According to PET-OMat-S (machine-learned potential), Sc2InYTe2 (space group P4mm, No. 99) (+1.6% equibiaxial strain in (001), other strain components zero) has a lowest optical phonon at the zone centre (negative if imaginary) of 24.84 cm⁻¹.